First-principles data

Formula	Space group	Method	B0 [GPa]
Ca2ZrPbO6	No. 146	r2SCAN	141
Hf3TaS2Te5Se	No. 6	rVV10	31
CuAl2Se3I	Cm	PBEsol	42
ordered Cr3Sn0.25Si0.75	No. 202	PBEsol	249